a-InZnO (In:Zn = 1:5), Zn atom (with a share of the trapped electrons; neighbours O at 1.95, 1.96 and 2.01 Å; nearest metal In at 2.77 Å; 2.07 Å from the defect) at an O vacancy (charge 0; the missing O was bonded to 2 In and 2 Zn; nearest metals In at 1.7 Å, Zn at 1.9 Å, Zn at 2.1 Å, In at 2.9 Å and Zn at 3.2 Å) by LAK on r2SCAN geometries (remark: such values missed their lab check; a learned potential made the glass; it may ionize in a larger cell) -> ⁶⁷Zn quadrupole coupling constant (C_Q) 12.2 MHz, ηQ 0.39
amorphous oxide with a metal composition of In:Ga:Zn = 2:1:3, Zn atom (bonded to 4 O; 3.54 Å from the defect) at an O vacancy (charge +2; the missing O was bonded to 2 Ga and 2 Zn; nearest metals Ga at 2.1 Å, Zn at 2.2 Å, Zn at 2.4 Å, Ga at 2.4 Å and Zn at 3.2 Å) by LAK on r2SCAN geometries (remark: such values missed their lab check; a learned potential made the glass) -> ⁶⁷Zn quadrupole coupling constant (C_Q) -26.6 MHz
a-GaZnO (Ga:Zn = 1:5), Zn atom (bonded to 4 O at 1.94 to 2.23 Å), no defects, quench #3 by LAK on r2SCAN geometries (remark: such values missed their lab check; a learned potential made the glass) -> ⁶⁷Zn quadrupole coupling constant (C_Q) 21.8 MHz
a-InZnO (In:Zn = 1:2), Zn atom (bonded to 4 O; 3.54 Å from the defect) at an O vacancy holding two H (charge +2; as one H on metal and a hydroxyl; the missing O was bonded to 1 In and 3 Zn; nearest metals Zn at 1.7 Å, In at 1.9 Å, Zn at 2.2 Å, Zn at 2.7 Å and In at 3.3 Å) by LAK on r2SCAN geometries (remark: such values missed their lab check; a learned potential made the glass) -> ⁶⁷Zn quadrupole coupling constant (C_Q) -18.0 MHz
amorphous In-Zn oxide (In:Zn = 2:1), Zn atom (bonded to 4 O; 3.46 Å from the defect) at interstitial H (charge -1; as H on metal; nearest metals Zn at 1.7 Å, In at 1.9 Å, Zn at 2.8 Å, Zn at 3.0 Å and Zn at 3.4 Å) by LAK on r2SCAN geometries (remark: such values missed their lab check; a learned potential made the glass; usually not the lowest form at this charge; includes a lasting rearrangement of the glass) -> ⁶⁷Zn quadrupole coupling constant (C_Q) -26.1 MHz
a-GaZnO (Ga:Zn = 1:1), Zn atom (bonded to 4 O at 1.91 to 2.22 Å), no defects, quench #6 by r2SCAN with semicore states (remark: such values missed their lab check; a learned potential made the glass) -> ⁶⁷Zn quadrupole coupling constant (C_Q) 31.1 MHz
amorphous InGaZnO4, Zn atom (bonded to 4 O; to 5 O without the defect; 3.42 Å from the defect) at an O vacancy holding two H (charge 0; as one H on metal and a hydroxyl; the missing O was bonded to 3 In; nearest metals In at 2.0 Å, In at 2.2 Å, In at 2.3 Å, Zn at 3.0 Å and In at 3.2 Å) by r²SCAN (remark: such values missed their lab check; a learned potential made the glass; includes a lasting rearrangement of the glass) -> ⁶⁷Zn quadrupole coupling constant (C_Q) -32.4 MHz, ηQ 0.60
amorphous oxide with a metal composition of In:Ga:Zn = 3:2:1, Zn atom (bonded to 5 O at 1.99 to 2.27 Å), no defects, quench #3 by LAK on r2SCAN geometries (remark: such values missed their lab check; a learned potential made the glass) -> ⁶⁷Zn quadrupole coupling constant (C_Q) 8.0 MHz
amorphous In-Ga-Zn oxide (In:Ga:Zn = 2:3:1), Zn atom (with a share of the trapped electrons; neighbours O at 1.94, 1.99 and 2.00 Å; nearest metal In at 2.82 Å; 3.69 Å from the defect) at interstitial H (charge -1; as a hydroxyl; nearest metals Ga at 2.5 Å, In at 2.7 Å, In at 2.8 Å, In at 3.0 Å and Ga at 3.0 Å) by r²SCAN (remark: such values missed their lab check; a learned potential made the glass; it may ionize in a larger cell; metals trap two of the electrons, and in HSE06 such forms are almost never as stable as charge +1) -> ⁶⁷Zn quadrupole coupling constant (C_Q) 24.0 MHz, ηQ 0.56
amorphous In-Ga-Zn oxide (In:Ga:Zn = 1:3:6), Zn atom (bonded to 4 O at 1.92 to 2.16 Å), defect-free, quenched sample 5 by LAK on r2SCAN geometries (remark: such values missed their lab check; a learned potential made the glass) -> ⁶⁷Zn quadrupole coupling constant (C_Q) 32.4 MHz
a-GaZnO (Ga:Zn = 1:2), Zn atom (neighbours O at 1.89, 1.90 and 1.95 Å; nearest metal Zn at 2.83 Å; 2.84 Å from the defect) at an O vacancy (charge +2; the missing O was bonded to 4 Zn; nearest metals Zn at 2.2 Å, Zn at 2.6 Å, Zn at 2.8 Å, Ga at 3.1 Å and Zn at 3.3 Å) by HSE06 on r2SCAN geometries (remark: such values missed their lab check; a learned potential made the glass; includes a lasting rearrangement of the glass) -> ⁶⁷Zn quadrupole coupling constant (C_Q) 45.4 MHz, ηQ 0.23
amorphous oxide with a metal composition of In:Ga:Zn = 1:1:4, Zn atom (bonded to 4 O; 3.91 Å from the defect) at an O vacancy with one H 2.9 Å away (charge -1; as H on metal; the missing O was bonded to 4 Zn; the metals nearest to the vacant site are Zn at 1.1 Å, Zn at 1.6 Å, Zn at 2.2 Å, Zn at 3.2 Å and Zn at 3.3 Å) by HSE06 on r2SCAN geometries (remark: such values missed their lab check; a learned potential made the glass; metals trap two of the electrons, and in HSE06 such forms are almost never as stable as charge +1; includes a lasting rearrangement of the glass; the sign means little, as η is near 1) -> ⁶⁷Zn quadrupole coupling constant (C_Q) -30.9 MHz